| crystal | symmetry | system | theory | remark | result |
|---|---|---|---|---|---|
| non-crystalline Ga-Zn oxide of metal composition Ga:Zn = 1:2 | - | O atom (bonded to 1 Ga and 2 Zn; 2.73 Å from the defect) at an O vacancy holding one H (charge -1; as H on metal; the missing O was bonded to 1 Ga and 3 Zn; nearest metals Zn at 1.8 Å, Zn at 1.9 Å, Ga at 2.3 Å, Zn at 2.4 Å and Zn at 3.3 Å) | LAK on r2SCAN geometries | such values missed their lab check; a learned potential made the glass; metals trap two of the electrons, and in HSE06 such forms are almost never as stable as charge +1; includes a lasting rearrangement of the glass | ¹⁷O quadrupolar coupling constant C_Q 4.60 MHz |
| cobalt disilicide | Fm-3m | fluorite-type structure, in shear on (110) along [001], other stresses relaxed | r²SCAN | past the first instability in r2SCAN | shear stress based on instantaneous area at a shear strain γ of 14% 9.45 GPa |
| β-phase Si3N4 (0001) surface with areal densities of 6.0 NH2/nm² and 6.0 NH/nm² | - | band of the Si-N stretch of NH2 bonded to Hf and Si (the higher in wavenumber of 2 such; one mode per cell) at the reacting site before the step N-HfCl2(NH2)* + NH3 → N-HfCl(NH2)2* + HCl (earlier: HfCl4 binds at N-H and loses Cl as HCl, then NH3 replaces the grafted group's Cl with NH2, releasing HCl), 1.5 nm² cell | r2SCAN+rVV10 | such values missed their lab check in r2SCAN+rVV10 | harmonic frequency ω 843 cm-1 |
| N vacancy close to the Al0.25Ga0.75N(0001)/Al2O3 interface | - | 0.9 Å into the Al0.25Ga0.75N from interface 2, the N face, (000-1), of Al0.25Ga0.75N against Al2O3, at a site bonded to 1 Al + 3 Ga | HSE06 | one site in one model; the defect moves or rebonds away from this site; includes a wider rearrangement of the stack; not converged with the cell's size; this method missed its lab check; includes rebonding | mass-weighted atomic displacement on charge capture or emission, ΔQ (+3/+1) 19.5 amu^½ Å |
| non-crystalline In-Zn oxide of metal composition In:Zn = 5:1 | - | O atom (neighbours Zn at 2.03 Å (which has 4 O), In at 2.12 Å (5 O), In at 2.20 Å (6 O), In at 2.38 Å (5 O); 3.1 Å from the defect) at an O vacancy holding one H (charge +1; as H on metal; the missing O was bonded to 3 In; nearest metals In at 1.9 Å, In at 2.0 Å, In at 2.1 Å, In at 3.6 Å and In at 3.7 Å) | r²SCAN | not checked against measurements; a learned potential made the glass; without the cell's charged background, about 0.2 eV higher per unit of positive charge; with the core hole its sign may differ | O 1s binding energy shift without final-state effects, relative to the O average in the defect-free film 0.31 eV; ΔEB(O 1s, initial state) with respect to the same site in the defect-free cell 0.34 eV |
| amorphous mixed oxide of indium, gallium and zinc in the atomic proportions 1:4:1 | - | Zn atom (bonded to 4 O; 3.74 Å from the defect) at an O vacancy (charge +2; the missing O was bonded to 1 In and 3 Ga; nearest metals Ga at 2.1 Å, Ga at 2.2 Å, Ga at 2.3 Å, In at 2.5 Å and Ga at 3.1 Å) | r²SCAN | such values missed their lab check; a learned potential made the glass; includes a lasting rearrangement of the glass | nuclear quadrupole coupling constant C_Q of ⁶⁷Zn 21.5 MHz; quadrupolar asymmetry 0.77 |
| Ge dangling bond backed by Ge_2O, with added SH, in the interface region of HfO2 on a Ge(001) substrate | - | 0.3 Å into the Ge from interface 2, the lower (001) face of Ge against HfO2 | TASK | one site in one model; one charge is only metastable; a lower structure may be missing; the passivant also bonds to other atoms; a nearby site is lower; a lower state of another sort isn't counted; the same calculation in HSE06 missed its lab check | (+2/0) charge transition level above the Ge VBM -0.21 eV |
| bare α-Al2O3(0001) | - | reaction Al* + 3 HCl(g) + CH3CN(g) → Al vacancy holding 3 H + AlCl3(CH3CN)(g) at a top Al atom (originally bonded to 3 O), 1.37 nm² cell | HSE06-D3(BJ)//r2SCAN+rVV10 | not checked against measurements | overall reaction energy per atom removed -2.50 eV |
| ceria (CeO2) | Fm-3m | silver on the cerium site | r2SCAN with HSE06 band edges | a charge may not be stable; such peaks were too low in GaN | emission peak energy for radiative hole capture in charge state -2 0.99 eV |
| bare AlN(10-10) | - | ordered monolayer of the amine C10H6F17N (R-NH2 → RNH2*, R = 1H,1H,2H,2H-perfluorodecyl), 2.59 molecules per nm², 2 per cell | rev-vdW-DF2 | protons moved, so the layer isn't quite the equation's product | number of gauche defects in the tails 1 per cell; ⟨N_bonds⟩ (molecule–surface) 1.5 per molecule; average N–Al bond length (molecule–surface) 2.00 Å |
| reaction Ru(C6H6)(chd)(g) + AlH3(N(CH3)3)(g) → RuAl(s) + C6H6(g) + 3/4 N(CH3)3(g) + 13/4 C2H4(g) + 1/4 HCN(g) | - | chd: 1,3-cyclohexadiene | ωB97M-V with measured sublimation enthalpies and rev-vdW-DF2's formation energy of the solid | this method missed its lab check | ΔH(298 K) of reaction -1.19 eV |
| a-SiCN:H with 21 at.% H (modeled as Si46N32C26H28) | - | reaction Si-C + HCl → Si-Cl + H-C of one molecule with one Si-C bond, at one 1.92 Å bond picked as typical, with the attacked Si bonded to 1 H, 1 N and 2 C, and the leaving C to 4 Si at angles of 97°, 111° and 119° to the bond | r2SCAN+rVV10 | this method missed its lab check on reaction energies; the glass is a bond-switching model; this glass's gap and easiest reactions may be those of defects; the molecule splits at another bond first | reaction energy relative to the gas-phase molecule and the pristine glass (negative = exothermic) 0.19 eV |
| gas-phase conversion of Al(CH3)2(NH2) to Al(CH3)(NH2)2 via protonolysis by NH3 with release of CH4 | - | - | ωB97M-V//ωB97X-D3(BJ) | - | Eckart tunneling coefficient of the highest-lying transition state at 100 °C 5; Eckart tunneling coefficient of the highest-lying transition state at 200 °C 2.6; Eckart tunneling coefficient of the highest-lying transition state at 300 °C 1.9; Eckart tunneling coefficient of the highest-lying transition state at 400 °C 1.6 |
| cubic yttrium oxide | - | hafnium–zirconium defect pair (Hf_Y–Zr_Y), charge 0, on the Y site with 6 O at 2.25 to 2.33 Å | r²SCAN | such values missed their lab check | initial-state O 1s core-level binding energy shift relative to the pristine crystal for an atom 1.3 Å from the defect center -0.01 eV; initial-state O 1s core-level binding energy shift relative to the pristine crystal for an atom 2.6 Å from the defect center 0.24 eV; initial-state contribution to the O 1s XPS binding-energy shift from the pristine crystal, averaged over 2 atoms 2.7 Å from the defect centre 0.30 eV; O 1s binding energy shift from the defect-free crystal in the initial-state approximation, for one atom 2.8 Å from the defect centre (lower value of 2 site types at this distance) 0.08 eV; O 1s BE shift vs. defect-free bulk in the initial-state approximation (single atom 2.8 Å from the defect centre, higher-valued of 2 environments at this distance) 0.37 eV; initial-state contribution to the O 1s XPS binding-energy shift from the pristine crystal, averaged over 2 atoms 3.1 Å from the defect centre 0.29 eV |
| bare, unpassivated (101) surface of the anatase polymorph of TiO2 | - | C atom (in C3H7O; bonded to H, O and 2 C) of the adsorbed product of the step Ti(OiPr)4 → Ti(OiPr)3* + OiPr*, coverage 0.86 per nm² | HSE06 ΔSCF on r2SCAN+rVV10 geometries | its lab check passed, but had no case like this; the product may have lower forms | C 1s core ionization energy (relative to the vacuum level of the surface with no adsorbate, calibrated using one experimental peak) 291.74 eV |
| initially bare amorphous InGaZnO4, then modified (added HF: 3.4 per nm²) | - | recoil ejection of F from the surface, kick along the outward normal to the F atom, which has 1 F-In bond to the surface and lies 0.90 Å below the highest atom, 1.16 nm² cell at 0 K, one trajectory after a recoil of 6.529 eV | r2SCAN molecular dynamics | the fragment may still share charge with the slab where its flight was stopped; a learned potential made the glass | restoring force on F at 6.73 fs 2.04 eV/Å; restoring force on F at 14.03 fs 2.32 eV/Å; restoring force on F at 20.78 fs 1.98 eV/Å; restoring force on F at 29.66 fs 1.49 eV/Å; restoring force on F at 40.16 fs 0.91 eV/Å; restoring force on F at 50.66 fs 0.59 eV/Å |